Simulation summary

Q: What does scalar-relativistic CCSD(T) give for a system of two uncharged Be atoms in free space (lowest electronic state found, relative to the separate atoms) (remark: not checked against measurements)?
A: The interaction energy (2 Å apart) is 0.344 eV and the interaction energy (2.2 Å apart) is 0.106 eV.

Task: estimate the scalar-relativistic LDA result for a neutral As atom interacting with a neutral Zr atom in vacuum (lowest electronic state found, relative to the separate atoms) (remark: not checked against measurements).
Answer: interaction energy (0.7 Å apart) 625.4 eV, interaction energy (0.8 Å apart) 378.4 eV, interaction energy (0.9 Å apart) 240.1 eV, interaction energy (1 Å apart) 155.7 eV, interaction energy (1.1 Å apart) 101.0 eV and interaction energy (1.2 Å apart) 65.14 eV

Task: estimate the scalar-relativistic CCSD(T) result for an isolated pair of neutral Ba and Os atoms (lowest electronic state found, relative to the separate atoms) (remark: not checked against measurements).
Answer: interaction energy (1.1 Å apart) 207.8 eV

Q: What does scalar-relativistic LDA give for a neutral Ni atom interacting with a neutral Pt atom in vacuum (lowest electronic state found, relative to the separate atoms) (remark: not checked against measurements)?
A: The interaction energy (0.8 Å apart) is 426.2 eV and the interaction energy (0.9 Å apart) is 250.5 eV.